Relaxed structures from a DFT study of these cases:
- Si in place of one Ti atom 0.4 Å below the Si/Ti-terminated TiSi(210) surface; axes b < c < a
- Si in place of one Ti atom 0.8 Å below the Si/Ti-terminated TiSi(210) surface; axes b < c < a
- Si in place of one Ti atom 3.1 Å below the Si/Ti-terminated TiSi(210) surface; axes b < c < a
- Si in place of one Ti atom 5.1 Å below the Si/Ti-terminated TiSi(210) surface; axes b < c < a

They can include metastable forms, forms that only their symmetry keeps from distorting, and reference structures, such as a clean host or a free molecule. Many lattices were held, and may come from another functional. Learned potentials proposed many of the starting structures, and made any amorphous part.

A slab (41 Si and 39 Ti atoms), relaxed in rev-vdW-DF2 with the first 24 atoms held:
80
Lattice="10.9641 0 0 -4.5495 8.8918 0 0 0 24" pbc="T T F"
Si 2.249 3.132 5.5
Si 7.063 4.437 5.5
Si -0.026 7.578 5.5
Si 4.788 8.883 5.5
Ti 0.701 1.08 5.642
Ti 4.493 4.382 5.642
Ti -1.574 5.526 5.642
Ti 2.218 8.828 5.642
Ti 3.853 1.25 6.136
Ti 8.75 2.393 6.136
Ti 1.578 5.696 6.136
Ti 6.475 6.839 6.136
Si 6.18 2.338 6.278
Si 0.03 3.644 6.278
Si 3.905 6.785 6.278
Si -2.245 8.089 6.278
Si -0.157 1.901 7.926
Si 4.657 3.206 7.926
Si -2.432 6.347 7.926
Si 2.382 7.652 7.926
Ti 2.087 3.151 8.068
Ti 6.984 4.295 8.068
Ti -0.188 7.597 8.068
Ti 4.709 8.741 8.068
Ti 1.442 0.03 8.577
Ti 6.354 1.151 8.565
Ti -0.833 4.477 8.582
Ti 4.075 5.598 8.575
Si 3.774 1.108 8.705
Si 8.593 2.41 8.7
Si 1.494 5.559 8.695
Si 6.316 6.852 8.7
Si 8.415 0.678 10.365
Si 2.261 1.976 10.37
Si 6.135 5.122 10.369
Si -0.013 6.433 10.368
Ti -0.313 1.93 10.501
Ti 4.582 3.068 10.492
Ti -2.591 6.37 10.496
Ti 2.323 7.507 10.477
Ti 7.755 3.244 10.981
Ti 1.68 4.389 10.97
Ti 5.471 7.681 10.978
Ti -0.6 8.839 11.002
Si 6.2 1.19 11.115
Si 3.922 5.632 11.148
Si -3.169 8.774 11.145
Si -0.888 4.34 11.153
Si 1.478 8.326 12.722
Si -0.166 0.762 12.757
Si 3.732 3.862 12.766
Si -2.434 5.234 12.768
Ti 8.225 0.713 12.964
Ti 2.16 1.813 12.965
Ti 5.949 5.146 12.97
Ti -0.113 6.308 12.962
Ti 5.389 2.021 13.375
Ti -0.746 3.159 13.446
Ti 3.049 6.44 13.435
Si 1.514 4.368 13.526
Ti -3.004 7.643 13.452
Si 5.354 7.591 13.542
Si 7.646 3.168 13.554
Si -0.683 8.86 13.618
Ti 1.393 8.319 15.231
Ti -0.231 0.629 15.282
Ti 3.574 3.863 15.269
Ti -2.485 5.121 15.28
Si 1.206 2.788 15.398
Si 6.174 3.873 15.439
Si -0.935 7.166 15.413
Si 3.923 8.34 15.446
Si 2.511 0.785 15.531
Ti 7.824 1.871 15.686
Ti 0.659 5.268 15.702
Ti 5.569 6.314 15.673
Si 5.085 1.774 15.976
Si -0.996 3.182 16.137
Si 2.982 6.245 16.101
Si -3.249 7.557 16.108

A slab (41 Si and 39 Ti atoms), relaxed in rev-vdW-DF2 with the first 24 atoms held:
80
Lattice="10.9641 0 0 -4.5495 8.8918 0 0 0 24" pbc="T T F"
Si 2.249 3.132 5.5
Si 7.063 4.437 5.5
Si -0.026 7.578 5.5
Si 4.788 8.883 5.5
Ti 0.701 1.08 5.642
Ti 4.493 4.382 5.642
Ti -1.574 5.526 5.642
Ti 2.218 8.828 5.642
Ti 3.853 1.25 6.136
Ti 8.75 2.393 6.136
Ti 1.578 5.696 6.136
Ti 6.475 6.839 6.136
Si 6.18 2.338 6.278
Si 0.03 3.644 6.278
Si 3.905 6.785 6.278
Si -2.245 8.089 6.278
Si -0.157 1.901 7.926
Si 4.657 3.206 7.926
Si -2.432 6.347 7.926
Si 2.382 7.652 7.926
Ti 2.087 3.151 8.068
Ti 6.984 4.295 8.068
Ti -0.188 7.597 8.068
Ti 4.709 8.741 8.068
Ti 1.44 0.027 8.569
Ti 6.351 1.153 8.579
Ti -0.832 4.477 8.572
Ti 4.078 5.598 8.584
Si 3.772 1.112 8.693
Si 8.592 2.408 8.7
Si 1.496 5.559 8.692
Si 6.315 6.85 8.702
Si 2.264 1.978 10.349
Si 8.414 0.676 10.369
Si 6.136 5.119 10.382
Si -0.006 6.427 10.361
Ti -0.31 1.924 10.493
Ti 4.583 3.065 10.502
Ti -2.586 6.367 10.49
Ti 2.323 7.504 10.494
Ti 7.76 3.243 10.982
Ti 1.689 4.384 10.956
Ti 5.471 7.676 10.985
Ti -0.587 8.838 10.972
Si -0.886 4.333 11.129
Si -3.161 8.767 11.127
Si 6.206 1.204 11.153
Si 3.929 5.626 11.174
Si -0.139 0.76 12.743
Si 1.495 8.322 12.745
Si 3.728 3.85 12.81
Si -2.404 5.23 12.759
Ti 2.174 1.796 12.899
Ti -0.085 6.293 12.945
Ti 8.255 0.723 12.97
Ti 5.973 5.15 12.998
Ti -0.741 3.149 13.408
Ti -2.975 7.626 13.441
Ti 5.382 2.011 13.478
Si 1.493 4.384 13.488
Ti 3.088 6.43 13.493
Si -0.705 8.826 13.542
Si 7.656 3.176 13.551
Si 5.394 7.597 13.552
Si 3.959 4.295 15.244
Ti 1.411 8.353 15.239
Ti -0.144 0.673 15.251
Si 1.333 2.795 15.292
Ti -2.391 5.132 15.271
Si -0.893 7.226 15.442
Si 3.994 8.39 15.43
Si 6.351 3.941 15.54
Ti 3.073 0.989 15.671
Ti 7.948 1.925 15.693
Ti 0.765 5.316 15.678
Ti 5.694 6.382 15.718
Si -0.848 3.221 16.097
Si -3.113 7.717 16.118
Si 5.452 1.754 16.207
Si 3.076 6.378 16.273

A slab (41 Si and 39 Ti atoms), relaxed in rev-vdW-DF2 with the first 24 atoms held:
80
Lattice="10.9641 0 0 -4.5495 8.8918 0 0 0 24" pbc="T T F"
Si 2.249 3.132 5.5
Si 7.063 4.437 5.5
Si -0.026 7.578 5.5
Si 4.788 8.883 5.5
Ti 0.701 1.08 5.642
Ti 4.493 4.382 5.642
Ti -1.574 5.526 5.642
Ti 2.218 8.828 5.642
Ti 3.853 1.25 6.136
Ti 8.75 2.393 6.136
Ti 1.578 5.696 6.136
Ti 6.475 6.839 6.136
Si 6.18 2.338 6.278
Si 0.03 3.644 6.278
Si 3.905 6.785 6.278
Si -2.245 8.089 6.278
Si -0.157 1.901 7.926
Si 4.657 3.206 7.926
Si -2.432 6.347 7.926
Si 2.382 7.652 7.926
Ti 2.087 3.151 8.068
Ti 6.984 4.295 8.068
Ti -0.188 7.597 8.068
Ti 4.709 8.741 8.068
Ti 1.44 0.032 8.579
Ti 6.344 1.146 8.578
Ti -0.836 4.47 8.584
Ti 4.078 5.598 8.571
Si 3.768 1.112 8.689
Si 8.589 2.383 8.714
Si 1.494 5.561 8.697
Si 6.32 6.849 8.68
Si 2.273 1.985 10.368
Si 6.135 5.119 10.356
Si -0.014 6.432 10.371
Si 8.438 0.701 10.474
Ti -0.298 1.937 10.479
Ti 4.591 3.058 10.488
Ti -2.59 6.376 10.507
Ti 2.305 7.518 10.486
Ti 5.514 7.681 10.916
Ti 7.754 3.265 10.987
Ti 1.69 4.396 10.972
Ti -0.579 8.848 10.963
Si 3.928 5.651 11.128
Si 6.224 1.214 11.174
Si -0.88 4.33 11.154
Si -3.15 8.799 11.154
Si -0.237 0.77 12.718
Si 3.742 3.879 12.75
Si -2.422 5.209 12.782
Si 1.538 8.38 12.792
Ti 5.981 5.126 12.949
Ti 2.181 1.815 12.964
Ti -0.083 6.288 12.961
Ti 3.061 6.418 13.404
Si 5.417 7.535 13.447
Ti -2.98 7.621 13.438
Ti 5.344 2.033 13.469
Ti -0.713 3.195 13.466
Si 1.535 4.359 13.541
Si -0.708 8.808 13.533
Si 7.671 3.096 13.584
Si 3.685 8.745 14.444
Ti -0.297 0.616 15.282
Ti 3.589 3.998 15.27
Ti -2.469 5.129 15.284
Ti 1.331 8.437 15.337
Si 1.299 2.741 15.437
Si 6.184 4.011 15.447
Si -0.941 7.207 15.43
Ti 2.963 0.865 15.676
Ti 0.687 5.293 15.691
Ti 5.548 6.521 15.714
Ti 7.868 1.907 15.831
Si 5.214 1.943 16.133
Si -0.932 3.239 16.114
Si 2.961 6.413 16.082
Si -3.181 7.675 16.089
Si 4.064 8.479 16.807

A slab (41 Si and 39 Ti atoms), relaxed in rev-vdW-DF2 with the first 24 atoms held:
80
Lattice="10.9641 0 0 -4.5495 8.8918 0 0 0 24" pbc="T T F"
Si 2.249 3.132 5.5
Si 7.063 4.437 5.5
Si -0.026 7.578 5.5
Si 4.788 8.883 5.5
Ti 0.701 1.08 5.642
Ti 4.493 4.382 5.642
Ti -1.574 5.526 5.642
Ti 2.218 8.828 5.642
Ti 3.853 1.25 6.136
Ti 8.75 2.393 6.136
Ti 1.578 5.696 6.136
Ti 6.475 6.839 6.136
Si 6.18 2.338 6.278
Si 0.03 3.644 6.278
Si 3.905 6.785 6.278
Si -2.245 8.089 6.278
Si -0.157 1.901 7.926
Si 4.657 3.206 7.926
Si -2.432 6.347 7.926
Si 2.382 7.652 7.926
Ti 2.087 3.151 8.068
Ti 6.984 4.295 8.068
Ti -0.188 7.597 8.068
Ti 4.709 8.741 8.068
Ti 1.481 0.038 8.55
Ti 6.331 1.16 8.563
Ti -0.827 4.474 8.572
Ti 4.077 5.603 8.583
Si 3.773 1.119 8.705
Si 8.585 2.435 8.663
Si 1.503 5.553 8.702
Si 6.353 6.881 8.751
Si 8.257 0.792 10.298
Si 2.241 1.926 10.375
Si 6.137 5.109 10.382
Si 0 6.396 10.374
Ti -0.353 1.838 10.487
Ti 4.557 3.076 10.486
Ti -2.554 6.325 10.482
Ti 2.322 7.505 10.49
Si 5.06 7.864 10.684
Ti 7.718 3.224 10.961
Ti 1.692 4.361 10.979
Ti -0.618 8.804 10.974
Si -0.886 4.273 11.138
Si -3.239 8.688 11.111
Si 6.117 1.188 11.156
Si 3.949 5.649 11.214
Si -0.145 0.726 12.762
Si 3.717 3.814 12.771
Si -2.43 5.172 12.754
Si 1.468 8.27 12.757
Ti 8.234 0.638 12.908
Ti 2.179 1.75 12.975
Ti 5.943 5.062 12.987
Ti -0.091 6.208 12.966
Ti -0.744 3.094 13.435
Si 5.333 7.522 13.447
Ti 5.322 1.948 13.462
Si 7.632 3.085 13.533
Ti 3.027 6.369 13.503
Ti -2.998 7.556 13.455
Si -0.736 8.737 13.544
Si 1.524 4.278 13.554
Ti -0.204 0.576 15.256
Ti 3.606 3.867 15.282
Ti -2.475 5.022 15.262
Ti 1.329 8.3 15.269
Si -0.961 7.116 15.445
Si 3.917 8.296 15.393
Si 1.318 2.675 15.464
Si 6.194 3.855 15.451
Ti 2.95 0.767 15.691
Ti 7.882 1.839 15.676
Ti 0.681 5.219 15.709
Ti 5.602 6.298 15.662
Si 5.255 1.773 16.123
Si -0.928 3.124 16.105
Si -3.208 7.576 16.106
Si 2.978 6.228 16.15
